Computed values

initially bare bixbyite In2O3(111), after adsorbing 5.1 HBr per nm², 1.78 nm² cell | r2SCAN+rVV10 (remark: a rebuilt layer, which a real surface needn't reach; from a provisional projection) | initial-state average ICOHP of the back bonds to In left unbroken, for surface O that gains 1 added H neighbors: -4.06 eV | final-state average ICOHP of the unbroken back bonds to In of surface O atoms having 1 added H neighbors: -3.02 eV
initially bare InP(110), after adsorbing 1.4 H per nm², 1.47 nm² cell | r2SCAN+rVV10 (remark: from a provisional projection) | initial-state average ICOHP of the back bonds to In left unbroken, for surface P that gains 1 added H neighbors: -4.80 eV | final-state average ICOHP of the unbroken back bonds to In of surface P atoms having 1 added H neighbors: -3.84 eV